Compound  Case  Functional  Remark  Result
otherwise H-terminated Si(001)-(2×1) with rebonded SB steps  reaction Ga(C2H5)3(g) → Ga(C2H5)2* + C2H5* (dissociative adsorption) at two neighbouring rebonded atoms at a step's foot (bare Si and bare Si), 4.73 nm² simulation cell  HSE06-D3(BJ)//r²SCAN+rVV10  not checked against measurements  E_ads of the unreacted molecule (negative = bound) -1.18 eV; reaction energy with the separated reactants as the zero of energy, to the product -3.49 eV
amorphous SiO2 with 4.1 F per nm²  ligand transfer F* + AlCl(CH3)2 → CH3* + AlFCl(CH3), which hands CH3 to a top Si atom (originally bonded to 3 O and 1 F), 1.45 nm² cell  RPBE//r²SCAN+rVV10  not checked against measurements; one patch of a glass that a learned potential made  adsorption energy E_ads prior to reaction, with negative values for exothermic adsorption 0.14 eV; reaction energy from the separated reactants to the separated products -0.55 eV; ΔE_rxn (separated reactants → adsorbed products, before desorption) -0.32 eV; E_des(product) -0.23 eV